{"compound": "SrBiO3", "space_group": "R3", "method": "MACE-MPA-0+D3(BJ) (machine-learned potential)", "formation energy [eV/atom]": -2.08}
{"compound": "HfCoPt2", "space_group": "I4/mmm", "method": "PET-OMat-S (machine-learned potential)", "remark": "without LO-TO splitting", "highest zone-center phonon frequency [cm-1]": 169}
{"compound": "Al7P3As4", "space_group": "R3m", "system": "neutral arsenic vacancy (site 4 of 4), 42-atom cell", "method": "LDA", "remark": "doubtful", "net spin moment of the cell [μB]": 0.107, "largest spin moment on one atom [μB]": 0.024}
{"compound": "La2Ni2Sn", "space_group": "P4/mbm", "method": "GGA-PBEsol", "density of states within about 0.4 eV of the Fermi level [states/eV per atom]": 0.725}
{"compound": "Ti2Fe", "space_group": "I4/mmm", "system": "(110) surface, 8.3 Å film", "method": "r2SCAN+rVV10", "surface energy [J/m2]": 2.35}
{"compound": "WSe6ICl6", "space_group": "P-1", "system": "neutral selenium vacancy (site 3 of 3), 28-atom cell, from the pure elements", "method": "rVV10", "formation energy [eV]": 0.40}
{"compound": "FeCo3Ni8", "space_group": "P-31m", "method": "r²SCAN", "density of states within about 0.4 eV of the Fermi level [states/eV per atom]": 0.935, "spin polarisation near the Fermi level [%]": -67.89, "largest spin moment on one atom [μB]": 3.102}
{"compound": "YbCuSb2", "system": "film with its surfaces parallel to the (100) planes, about 13 Å thick, with Lu for the outermost Yb", "method": "GGA-PBEsol", "mean distance to the nearest neighbour [Å]": 2.762, "height between the outermost atoms [Å]": 11.34, "distance from a replaced site to the nearest atom of the rest of the film [Å]": 2.910}
{"compound": "Sn2Si5", "space_group": "C2/m", "system": "boron replacing silicon (site 2 of 5), 1 in 30", "method": "GGA-PBEsol", "substitution energy [eV]": 1.16}
{"compound": "theta-TaN", "method": "AM05", "density of states within about 0.4 eV of the Fermi level [states/eV per atom]": 0.063}
{"compound": "Ag3Cu7", "space_group": "P4mm", "system": "(110) surface, 7.7 Å film", "method": "r2SCAN+SOC", "work function [eV]": 4.43}
{"compound": "Ta2Cr2O11", "space_group": "R-3m", "system": "hydrogen replacing oxygen (site 3 of 3), 1 in 22", "method": "r2SCAN+rVV10", "remark": "doubtful: differences from other cells or methods may come from unequal k-meshes, smearings or other settings", "largest spin moment on one atom [μB]": 0.815}
{"compound": "Sc3Zn2Ga(11-20)", "space_group": "P-3m1", "system": "7.0 Å film", "method": "HSE06", "work function [eV]": 3.99}
{"compound": "ThNAt", "space_group": "P4/nmm", "system": "atomically thin sheet, 3 layers", "method": "HSE06+D3(BJ)", "ionization energy [eV]": 6.10}
{"compound": "CrGa2S4", "space_group": "P-3m1", "method": "OFR2", "density of states within about 0.2 eV of the Fermi level [states/eV per atom]": 0.508, "spin polarisation near the Fermi level [%]": 64.58, "largest spin moment on one atom [μB]": 3.466}
{"compound": "Mo4GaGeC2", "space_group": "P-6m2", "method": "HISS", "calculated band gap [eV]": 0.00}
{"compound": "GeSi3C", "space_group": "Cm", "system": "neutral Ge vacancy (next to 3 C and 1 Si), 40-atom cell", "method": "OFR2", "density of states within about 0.4 eV of the Fermi level [states/eV per atom]": 0.176}
{"compound": "La5Ag2In", "space_group": "I4/mcm", "method": "mTASK", "density of states within about 0.4 eV of the Fermi level [states/eV per atom]": 0.951}
{"compound": "TiNbSi", "space_group": "Ima2", "method": "HSE06", "density of states within about 0.4 eV of the Fermi level [states/eV per atom]": 0.465}
{"compound": "CsRbCaCl4(100)", "space_group": "I4mm", "system": "5.3 Å film", "method": "r²SCAN", "calculated smallest direct gap [eV]": 5.800}
{"compound": "MnZn12", "space_group": "Im-3", "method": "r²SCAN", "volume [Å³/atom]": 14.9}
{"compound": "BeZn2S3(010)", "space_group": "Imm2", "system": "21.9 Å film", "method": "r2SCAN+D3(BJ)-ATM", "calculated smallest direct gap [eV]": 3.528}
{"compound": "ScTiO", "space_group": "P4/nmm", "method": "r²SCAN", "volume [Å³/atom]": 13.3}
{"compound": "FeCo3Si4", "space_group": "R3", "method": "r²SCAN", "density of states within about 0.4 eV of the Fermi level [states/eV per atom]": 0.426, "spin polarisation near the Fermi level [%]": -44.33, "largest spin moment on one atom [μB]": 0.825}
{"compound": "IrGeSe", "system": "film with its surfaces parallel to the (001) planes, about 14 Å thick (on the ordered crystal's own axes), with Te for the outermost Se", "method": "r²SCAN", "remark": "doubtful: the average over energy may be far from the value at the Fermi level itself, and can even change the other way", "density of states within about 0.2 eV of the Fermi level [states/eV per atom]": 0.248}
{"compound": "La12Y3In", "space_group": "P4/mmm", "system": "neutral lanthanum vacancy (site 3 of 5), 32-atom cell, from the pure elements", "method": "HSE06", "remark": "doubtful: it includes the strain energy of another functional's geometry", "formation energy [eV]": 1.11}
{"compound": "TiIrGa5", "space_group": "P4/mmm", "method": "r²SCAN", "lattice constant a [Å]": 4.163, "lattice constant c [Å]": 6.522}
{"compound": "Ti4ZnAl11", "space_group": "P4mm", "system": "gallium replacing aluminum (site 6 of 7), 2.27% Ga", "method": "MS1", "density of states within about 0.4 eV of the Fermi level [states/eV per atom]": 0.341}
{"compound": "PtPdGe2", "space_group": "Pmn21", "method": "r²SCAN", "volume [Å³/atom]": 16.3}
{"compound": "CoNi2Sn4", "space_group": "R-3m", "method": "SOGGA", "density of states within about 0.4 eV of the Fermi level [states/eV per atom]": 0.571}
{"compound": "TiSiO4", "space_group": "P-421m", "system": "(100) surface, 4.4 Å film", "method": "HSE12", "ionization energy [eV]": 9.56}
{"compound": "Ag5Se4", "space_group": "I4/m", "method": "BEEF-vdW", "remark": "doubtful: it includes the strain energy of another functional's geometry", "formation energy [eV/atom]": 0.07}